DFT results

* PaIn₂Hg₂I₆ (space group C2/m): r2SCAN+rVV10 formation energy per atom -0.62 eV/atom
* AcNiLiF₆ (space group P312): r2SCAN+U formation energy per atom -3.44 eV/atom
* Y3HfP4 (space group Cmmm): r²SCAN formation energy per atom -1.75 eV/atom
* K2Mo2O5(C2O4)2·2H2O (space group P21/c): r2SCAN+U+rVV10 formation energy per atom -1.55 eV/atom
* ZnGa8Al6 (space group P-3): r²SCAN formation energy per atom 0.13 eV/atom
* PtRh₂Mg₃Y₂La (space group Amm2): r²SCAN formation energy per atom -0.76 eV/atom
* HfScCa₂As₄ (space group P2/m): r²SCAN formation energy per atom -1.36 eV/atom
* ZnYLa₂S₅ (space group Cmc2₁): r²SCAN formation energy per atom -2.13 eV/atom
* AlFeGe (space group I4mm): r²SCAN formation energy per atom -0.04 eV/atom
* Ti3VC2P2 (space group P3m1): r²SCAN formation energy per atom -1.05 eV/atom
* AlCaKH₆ (space group P312): r²SCAN formation energy per atom -0.34 eV/atom
* C₁₃H₁₁NO₄ (space group P1̄): r2SCAN+rVV10 formation energy per atom -0.27 eV/atom
* PtNiAs₄ (space group P2₁/c): r²SCAN formation energy per atom -0.41 eV/atom
* AmLaS₃ (space group Pnma): r²SCAN formation energy per atom -2.26 eV/atom
* Pb₃NiDy₅ (space group P6₃/mcm): r²SCAN formation energy per atom -0.67 eV/atom
* K2NbBr6 (space group I4/mmm): r2SCAN+rVV10 formation energy per atom -1.48 eV/atom
* HfNa₃F₇ (space group Cm): r²SCAN formation energy per atom -3.53 eV/atom
* In₈Ni₂BaO₁₅ (space group Cmc2₁): r2SCAN+U formation energy per atom -1.90 eV/atom
* zinc gallium sulfide (ZnGa₂S₄) (space group R3̄m): r2SCAN+rVV10 formation energy per atom -0.81 eV/atom
* BaPd3Pt2 (space group P6/mmm): r²SCAN formation energy per atom -0.41 eV/atom
* Cs₂I₄O₁₁ (space group P6₃): r²SCAN formation energy per atom -0.71 eV/atom
* Cu₄MgSb₂ (space group P4₂/mnm): r²SCAN formation energy per atom -0.02 eV/atom
* CaFrP (space group P4/nmm): r2SCAN+rVV10 formation energy per atom -0.97 eV/atom
* Am₂ClF₆ (space group C2/m): r²SCAN formation energy per atom -3.51 eV/atom
* LiRb₂CsBr₄ (space group Cmcm): r2SCAN+rVV10 formation energy per atom -1.91 eV/atom
* FeCaTl₂F₆ (space group I4/mmm): r2SCAN+U formation energy per atom -2.80 eV/atom
* Al₄Ni₁₅Mg (space group P4/mmm): r²SCAN formation energy per atom -0.34 eV/atom
* AlVTi (space group P6₃/mmc): r²SCAN formation energy per atom -0.29 eV/atom
* Pb₄Na₁₅ (space group I4̄3d): r²SCAN formation energy per atom -0.21 eV/atom
* Tb4CoCd (space group F-43m): r²SCAN formation energy per atom -0.22 eV/atom
* HoPmRb₂S₄ (space group P2/m): r2SCAN+rVV10 formation energy per atom -2.16 eV/atom
* Gd3BiO4Br4 (space group Amm2): r2SCAN+rVV10 formation energy per atom -2.74 eV/atom